Formula  Symmetry  Method  Result
RbLiMnSe2  I-4m2  r2SCAN+rVV10 shifted to the HSE06 gap  refractive index in the long-wavelength limit 2.14; ε_∞ 4.57; real part of the complex refractive index at 589 nm 2.24; birefringence Δn at long wavelengths 0.093; birefringence Δn at 589 nm 0.125; ν_d 14
triclinic Cs3 Pu1 S3  P1̄  r2SCAN+rVV10 shifted to the HSE06 gap  refractive index in the long-wavelength limit 1.85; ε_∞ 3.44; real part of the complex refractive index at 589 nm 1.92; birefringence Δn at long wavelengths 0.098; birefringence Δn at 589 nm 0.139; optical absorption edge at 1 μm⁻¹ (direct transitions only) 2.64 eV